Computed values

In experiments on CoFe (Pm-3m), a = 2.86 Å (wairauite). Within r2SCAN meta-GGA, B2 CoFe (Pm-3m) is found to have a lattice parameter along the a axis of 2.838 Å. Within r2SCAN meta-GGA, tantalum-site niobium in trigonal Hf$_{2}$Ta$_{2}$CN$_{3}$ (No. 164) (1 out of 8) is found to have a lattice parameter along the a axis of 3.079 Å, a cell length c of 10.91 Å, a mean dopant–neighbour distance over the 6 closest atoms of 2.249 Å and a relative variation of the volume per atom of 0.094 %. Within r2SCAN meta-GGA, trigonal BaIrRhO$_{6}$ (No. 149) is found to have a lattice parameter along the a axis of 5.290 Å and a cell length c of 5.555 Å. Sn substituting for Sc in wolframite-type ScTaO4 (P2/c) (1 in 4) was studied in r2SCAN meta-GGA, where its lattice parameter along the a axis equals 4.833 Å, its cell parameter along the b axis equals 5.708 Å, its cell length c equals 5.142 Å, its mean dopant–neighbour distance over the 6 closest atoms equals 2.163 Å and its relative variation of the volume per atom equals 1.489 %.